Calculated properties

crystal & symmetry & case & functional & calculated band gap [eV] \\
\hline
Cs$_2$N$_3$I & P4/mbm & lattice fixed to that of Rb$_2$N$_3$I & revM06 & 6.72 \\
ordered Sc$_{0.25}$In$_{0.5}$Ga$_{0.25}$N & R3m & - & DD-RSH-CAM & 2.38 \\